Calculated properties

Within HSE06 + one-dimensional multiphonon theory, Mg on Ga's site next to a vacancy of Ga in β-Ga2O3 in C2/m (on the Ga site with 4 O neighbours at a mean 1.84 Å and the Ga site with 6 O neighbours at a mean 2.00 Å, net spin 1 μB at charge +1 and 2 μB at charge 0, in a metastable form at charge +1 and 0) (remark: the same atoms are lower as another defect; may be a broken-symmetry spin state; one charge is never the lowest (negative U); the pair isn't bound at some charges; the carrier changes its orbital on the way; the host also self-traps holes; from an extrapolated curve; such values missed their lab check badly, and real capture can be far faster) is found to have a direct multiphonon hole capture cross-section at 300 K, charge state 0 of 4.3e-15 cm², a direct multiphonon hole capture cross-section at 150 K, charge state 0 of 6.9e-15 cm², a direct multiphonon hole capture cross-section at 450 K, charge state 0 of 3.1e-15 cm², a hole capture coefficient Cp at 300 K by direct multiphonon capture, initial charge state 0 of 2.6e-08 cm³/s and an Ea(σp) near 300 K, q = 0 before capture of -0.02 eV. The band of the O-H stretch of OH bonded to Si (the higher in wavenumber of 2 such; one mode per cell) at the reacting site after the step O-SiMe3* + Al2Me6 → O-Al2Me5* + SiMe4 (earlier: SiMe3(NMe2) binds at O-H and loses NMe2 as HNMe2) on (101) surface of α-cristobalite SiO2 with 4.9 Q³ silanols/nm² (supercell cross-section 1.6 nm²) was studied in GGA-PBEsol (remark: such values missed their lab check in r2SCAN+rVV10; the product may have lower forms), where its ω_harm equals 3743 cm⁻¹. the aqueous equilibrium [Hf(OH)2(H2O)6]²⁺ + C9H7NO ⇌ [Hf(C9H6NO)(OH)(H2O)5]²⁺ + 2 H2O (ligand, in any protonation state: 8-hydroxyquinolinate) was studied in LC-ωPBE-D3(BJ)/SMD//B3LYP-D4 with no outer waters (remark: not checked against measurements, and ωB97M-V/SMD's mean absolute error on binding constants is 9.3 log units), where its decimal logarithm of the equilibrium constant K at 25 °C equals 8.2. Within r²SCAN, Mn substituting for Ru at the Σ9 (221)[1-10] symmetric tilt grain boundary in CsCl-type RuAl (substituting on the most compressed Ru site, one solute atom per 0.80 nm²) (remark: not checked against measurements) is found to have an E_seg vs. substitutional solute in bulk RuAl (E_seg < 0: segregation favored) of 0.15 eV. A Ga atom (bonded to 4 O; 2.66 Å from the defect) at interstitial H (charge +1; as a hydroxyl; nearest metals Ga at 2.3 Å, Ga at 2.5 Å, Ga at 2.5 Å, Ga at 2.7 Å and Zn at 2.8 Å) in a-Ga-Zn-O (cation ratio Ga:Zn = 2:1) was studied in r²SCAN (remark: not checked against measurements; a learned potential made the glass; includes a lasting rearrangement of the glass; without the cell's charged background, about 0.2 eV higher per unit of positive charge; with the core hole its sign may differ), where its Ga 1s BE shift (initial state only) vs. mean Ga BE of the defect-free film equals 0.06 eV and its Ga 1s binding energy shift without final-state effects, relative to the same atom in the absence of the defect equals -0.07 eV. Within HSE06 on r2SCAN geometries, cleavage through a sheet of Mn on Al sites in the (10-10) plane of aluminum nitride (AlN) in P6_3mc (wurtzite phase, Mn areal density 1.62 nm⁻², i.e. 1 per 4 in-plane primitive cells, no net charge, cleavage between atomic layers separated by 1.79 Å, mixed Al/N termination on each side) (remark: not checked against measurements; may depend on the slab's thickness) is found to have a change in relaxed cleavage energy per manganese atom (energy of segregation from the crystal to the cleaved surface, negative means embrittlement) of -1.37 eV, a relaxed (W_sep − W_sep,pure)/W_sep,pure of -7.6 % and a relaxed work of separation W_sep (both surfaces combined) of 4.32 J/m2. The band of the C-C stretch of CH bonded to two C and Hf (mixed with the bend of CH bonded to two C and Hf; C-C stretch of CH3 bonded to C; the 3rd highest in wavenumber of 3 such; one mode per cell) at the reacting site after the step Si-H* + Hf(MeCp)2Me(OMe) → Si-Hf(MeCp)2(OMe)* + CH4 on Si(100)-(2×1), with one H on each dimer atom (1.2 nm² cell) was studied in rev-vdW-DF2 (remark: not checked against measurements; the product may have lower forms), where its infrared intensity per cell for polarization perpendicular to the surface equals 0.0 km/mol. Within r2SCAN+rVV10, a metal–ferroelectric–metal stack (P4mm KNbO3 (001) film, RhAl (001) electrodes with Rh termination, short-circuited) (16 cation planes thick, ending in NbO2 below and KO above, CsCl-type RhAl strained to fit the film, abrupt single-domain model, polarized toward the top interface) (remark: not checked against measurements) is found to have a mean out-of-plane polar cation–anion off-centring in the bulk material of 0.14 Å. Within HSE06-D3//r2SCAN+rVV10, GeH4 adsorbed on bare In0.5Ga0.5As(110) (coverage 0.69 per nm², intact) (remark: the same calculation in r2SCAN+rVV10 missed its lab check; the alloy is an ordered stand-in) is found to have an E_ads (negative for stable adsorption) of -0.46 eV. anatase TiO2 with 3 V for Ti and 1 Li for Ti in 16 formula units (lowest arrangement found, stress-free, space group P1, the ideal anatase cell's axes a ≤ b) was studied in GGA-PBEsol (remark: the same calculation in r2SCAN+rVV10 missed its lab check; the cell is polar, so this may be a frozen ferroelectric's response), where its soft-mode frequency along the a axis equals 69 cm⁻¹, its frequency of the b-polarised soft phonon equals 56 cm⁻¹, its soft TO mode frequency for E ∥ c equals 334 cm⁻¹, its fractional soft-mode contribution to ε_ion along a equals 0.17, its ratio of the soft-mode dielectric strength to the ionic permittivity along b equals 0.34 and its proportion of the ionic dielectric response along c arising from the soft phonon equals 0.09. Within binary-encounter-Bethe (BEB) theory on G0W0 levels//ωB97X-D3(BJ), gaseous Si(OEt)4 (name: tetraethoxysilane (TEOS)) (remark: not checked against measurements) is found to have an electron-impact ionisation rate coefficient for Maxwellian electrons at kT = 2 eV of 4.7e-16 m³/s, an electron-impact ionisation rate coefficient for Maxwellian electrons at kT = 3 eV of 4.7e-15 m³/s, an electron-impact ionisation rate coefficient for Maxwellian electrons at kT = 5 eV of 3.6e-14 m³/s and an electron-impact ionisation rate coefficient for Maxwellian electrons at kT = 10 eV of 2.1e-13 m³/s. Mg on Zr's site next to a vacancy of O in monoclinic ZrO2 in P21/c (charge -1, spin 1/2, on the O site with 3 Zr at a mean 2.09 Å, about C1 symmetry, nucleus: Mg with 6 O at 2.04 to 2.36 Å, part of the defect, 4.22 Å from the atom with the most spin) was studied in DD-PBE0 on HSE06 geometries, where its ²⁵Mg quadrupolar coupling constant CQ equals 7.89 MHz and its Voronoi spin population of the atom equals 0.052 electrons. Within optB88-vdW//rev-vdW-DF2, the reaction Zr(N(CH3)2)* + H* → Zr* + HN(CH3)2* on Al-terminated D023-ZrAl3(110) (remark: this method puts whole depositions too far uphill) is found to have a reaction energy relative to isolated adsorbed species, without coadsorbate interactions of 0.66 eV. The reaction Si-O + HBr → Si-Br + H-O of one molecule with one Si-O bond in amorphous SiO2 containing one OH for every six silicon atoms (simulated as Si36O75H6) (site selected for a low-lying product state, Si–O distance 1.61 Å, first shell of 4 O for the attacked Si and 2 Si for the leaving O, Si–O–Si = 141°) was studied in transition-state theory on r2SCAN+rVV10 (remark: not checked against measurements; the glass is a bond-switching model; rough, as the saddle's unstable mode wasn't resolved; no tunnelling or back reaction), where its log10(A/s⁻¹) at 25 °C (ZPE term included in A) equals 11.6, its log10 of the reaction rate constant k in s⁻¹ at 400 °C, starting from the molecular precursor state beside the bond equals 2.8, its log10 per-bond rate (s⁻¹, equilibrated with 1 bar of gas, 400 °C) equals -3.3, its log10(A/s⁻¹) at 400 °C (ZPE term included in A) equals 11.7, its log10 of the reaction rate constant k in s⁻¹ at 900 °C, starting from the molecular precursor state beside the bond equals 6.6 and its log10 per-bond rate (s⁻¹, equilibrated with 1 bar of gas, 900 °C) equals 0.4. An Al substitutional on Mg neighboring a B substitutional on Mg (AlMg–BMg) in magnesium oxide (MgO) (charge +1, spin 1/2, about Cs symmetry, nucleus: Mg with 6 O at 2.04 to 2.12 Å and 1 B at 2.53 Å, 2.53 Å from the atom with the most spin) was studied in HSE (remark: the isotropic part lacks core polarization), where its ²⁵Mg HFC principal component Aii (smallest in magnitude) equals -3.80 MHz, its intermediate-magnitude principal value of the ²⁵Mg hyperfine tensor equals -3.86 MHz and its largest-magnitude principal value of the ²⁵Mg hyperfine tensor equals -4.29 MHz. Within r²SCAN, monoclinic (P21/c) HfO2 with Al on 3.12% of the cation sites and P on 3.12% of the cation sites (stress-free, one quasi-random Hf30AlPO64 cell) (remark: not checked against measurements) is found to have an average ion-clamped dielectric constant ε∞ of 4.45. Within r2SCAN+rVV10//rev-vdW-DF2, the dissociation step CH2C(CH2)NCHC(a) → CH2C(CH2)N(a) + CHC(a) on the Si-terminated NiSi2(111) slab with extra Si preadsorbed at an areal density of 15.6 nm⁻² (cell cross-section 1.15 nm^2) (remark: the same calculation in rev-vdW-DF2 missed its lab check on clean surfaces' barriers; the surface itself rearranges; the barrier may be too high, as the path starts above the reactants' lowest state) is found to have an activation energy from the adsorbed reactant of 1.49 eV. Within optB88-vdW//rev-vdW-DF2, Cl elimination from adsorbed Ta(CH3)3Cl2 to adsorbed Ta(CH3)3Cl on Si-terminated TaSi2(10-12) already carrying 7.9 Cl/nm² (cell cross-section 1.53 nm^2) (remark: the same calculation in rev-vdW-DF2 missed its lab check on clean surfaces' barriers; the layer has a lower arrangement that the search missed; the surface itself rearranges; counts from the reactant's rearranged layer; the top may be too high, as its layer is in a higher form than the reactant's; may include a further rebuilding of the surface; no saddle was found on the path; it binds differently on the clean surface) is found to have an E_max(covered) − E_max(clean) along the proposed path, each referenced to the gas of 1.48 eV. Within DD-r2SCAN, Mg on B's site next to a vacancy of N in BN in F-43m (in its lowest form at each charge) (remark: not checked against measurements) is found to have a P_min (q = 0), lowest principal value of the elastic dipole tensor Pij (P > 0 for expansion) of 12.2 eV, a median of the three elastic dipole tensor eigenvalues for the defect with charge 0 (positive when the crystal tends to expand) of 16.1 eV and a largest principal value of the elastic dipole tensor in charge state 0 (positive for lattice expansion) of 16.1 eV. A Ta substitutional on Ga (TaGa) in gallium arsenide (GaAs) (charge +1, spin 1/2, about D2d symmetry, nucleus: Ga with 4 As at 2.45 to 2.50 Å, 4.04 Å from the atom with the most spin, mean of 4 alike) was studied in HSE (remark: the isotropic part lacks core polarization), where its Fermi contact term for ⁶⁹Ga equals 3.73 MHz and its Ga-69 dipolar hyperfine constant A_dip (A∥ = A_iso + 2A_dip) equals -0.81 MHz. an isolated Co adatom on Ir(111) under 1.5% biaxial compressive strain was studied in GGA-PBEsol (remark: not checked against measurements), where its minimum activation energy for surface diffusion by hopping equals 0.240 eV. missing oxygen atom in amorphous In-W oxide with an In-to-W atomic ratio of 14:1 (sample of 18 electron-trapping sites, Fermi energy at the conduction band edge) was studied in r²SCAN (remark: a learned potential made the glass; not checked against measurements; single trapped electrons weren't searched, and may be lower in hybrids), where its fraction of sites with stable charge state +2 equals 94 % and its fraction of sites with stable charge state 0 equals 6 %. diffusion of the Ti vacancy along the Σ11 (113)[1-10] symmetric tilt grain boundary in rock-salt TiN was studied in GGA-PBEsol (remark: not checked against measurements; not relaxed in its magnetic state), where its segregation energy referenced to the identical defect in bulk TiN (negative values favor segregation) equals -0.39 eV. An H atom (neighbours Ga at 1.58 Å (which has 3 O), In at 2.36 Å (5 O); nearest O at 2.75 and 2.77 Å) at an O vacancy holding one H (charge -1; as H on metal; the missing O was bonded to 2 In and 1 Ga; nearest metals Ga at 1.6 Å, In at 2.4 Å, In at 2.5 Å, Ga at 3.2 Å and Ga at 3.4 Å) in a-In-Ga-O (cation ratio In:Ga = 1:2) was studied in HSE06 on r2SCAN geometries (remark: such values missed their lab check, which had only other elements; a learned potential made the glass; metals trap two of the electrons, and in HSE06 such forms are almost never as stable as charge +1; includes a lasting rearrangement of the glass), where its quadrupolar coupling C_Q(²H) equals 0.079 MHz and its asymmetry ηQ of the quadrupole coupling tensor equals 0.12.